At the r²SCAN+U level, Na4NpO2(CO3)3 (space group Cc) shows a formation energy from the elements of -2.15 eV/atom.

At the r2SCAN level, LaAu3In4 (space group P4/mmm, tetragonal) shows a bare intraband plasma frequency ħω_p of 5.44 eV, a minimum principal-axis bare plasma energy ħω_p,min of 3.83 eV, a lowest plasmon frequency of 11.06 eV, a LSPR quality factor −ε′/ε″ (λ = 633 nm) of 0.21, a solar absorptance αs (opaque) of 34 % and a daylight transmittance of a 10 nm film of 20 %.

According to r2SCAN, Li3Er2YSe6 (space group C2/m, monoclinic) has a hole effective mass perpendicular to the ab plane of 0.36 m₀, a hole effective mass along the a axis of 1.8 m₀ and an effective mass of holes in the b direction of 1.8 m₀.

According to r²SCAN+rVV10, C10H20I2N2O2Si2 (space group P21/c, monoclinic) has a per-atom electron population of the occupied C(2p) states of 3.0, a normalized first moment of the occupied C 2p projected density of states about the VBM of -4.99 eV, a per-atom electron population of the occupied O(2p) states of 4.6, a normalized first moment of the occupied O 2p projected density of states about the VBM of -5.24 eV, a per-atom electron population of the occupied I(5p) states of 5.6 and a normalized first moment of the occupied I 5p projected density of states about the VBM of -0.20 eV.